- cluster of 6 Mo atoms on a MoSe2 monolayer, unreacted with the surface: rev-vdW-DF2 (remark: the same calculation in r2SCAN+rVV10 missed its lab check; rests on an intact structure that is metastable against reacting with the surface) energy of the heaped or upright form less the flat-lying form -2.04 eV